First-principles data

Sc₄PdGe₃ [Pmm2] by r²SCAN => average interband contribution to Im(ε) in the 800–2500 nm range 33
TaRh₆Zn₅ [Cmmm] by r²SCAN => intensity reflection coefficient at 450 nm 52 %, intensity reflection coefficient at 550 nm 50 %, intensity reflection coefficient at 633 nm 51 %, intensity reflection coefficient at 650 nm 52 %
LaCoGa₄ [Cmcm] by r²SCAN => average volume of lanthanum atoms by Bader partitioning 21.4 Å^3, average volume of cobalt atoms by Bader partitioning 14.6 Å^3, average volume of gallium atoms by Bader partitioning 18.2 Å^3
Cs₄LaCe₃Se₈ [R3̄m] by r²SCAN+rVV10 => calculated band-gap energy 0.9 eV
YNi₆Ga₆ [Immm] by r²SCAN => average volume of yttrium atoms by Bader partitioning 14.0 Å^3, average volume of nickel atoms by Bader partitioning 12.7 Å^3, average volume of gallium atoms by Bader partitioning 14.0 Å^3
SrCa3Ag8 [R3m] by r²SCAN => V/N 23 Å3/atom
ordered Mg₂Sn₀.₇₅Ge₀.₂₅ [Pm3̄m] by r²SCAN => principal EFG component Vzz at the Mg site 0.033 ×10²¹ V/m², Mg quadrupolar asymmetry parameter ηQ 0.00, Mg quadrupolar coupling constant CQ (absolute value) 0.156 MHz, highest-frequency Mg NQR line 0.047 MHz, principal EFG component Vzz at the Sn site -2.81 ×10²¹ V/m², Sn quadrupolar asymmetry parameter ηQ 0.00
RbTlIBr [P4/mmm] by r²SCAN shifted to the HSE06 gap+SOC => static refractive index n(0) 1.98, electronic part of the relative permittivity (εel) 3.94, n at 589 nm 2.10, birefringence Δn at long wavelengths 0.169, Δn(589 nm) 0.245, constringence 9.4
WRu₂Pt [P4/mmm] by r²SCAN => mean atoms-in-molecules (AIM) charge on W 1.10 e, mean atoms-in-molecules (AIM) charge on Ru -0.12 e, mean atoms-in-molecules (AIM) charge on Pt -0.86 e
nickelskutterudite (NiAs3) [Im-3] by r²SCAN => stiffness matrix element C11 197 GPa, stiffness matrix element C12 56.9 GPa, stiffness matrix element C44 50.2 GPa
C₃H₃LiMnO₆ [P2₁3] by r²SCAN+U+rVV10 => enthalpy of formation -1.3 eV/atom
YSc₂Au₄In [R3̄m] by r²SCAN => In 5s PDOS per atom integrated over occupied states 1.3, In 5s-band center vs. EF (occupied states) -6.09 eV, In 5p PDOS per atom integrated over occupied states 2.7, In 5p-band center vs. EF (occupied states) -3.41 eV
Ba₆N₃H₂I [P3̄m1] by HSE06 => calculated lowest direct bandgap 1.96 eV, calculated fundamental gap including spin–orbit effects 1.95 eV, calculated direct gap Eg,dir with spin-orbit coupling included 1.95 eV
Bi₂MgTe₄ [R3̄m] by r²SCAN+rVV10 shifted to the HSE06 gap => static refractive index n(0) 4.09, electronic part of the relative permittivity (εel) 16.7, n at 589 nm 6.36, birefringence Δn at long wavelengths 0.072, Δn(589 nm) 0.003, direct absorption onset at α = 1 μm⁻¹ 1.53 eV
Na₂Ge₂Se₅ [Pna2₁] by HSE06 => calculated band-gap energy 2.4 eV
MgMnV₄O₁₂ [C2] by r²SCAN+U => average spin moment ms per Mn site including the moments it induces 5 Bohr magnetons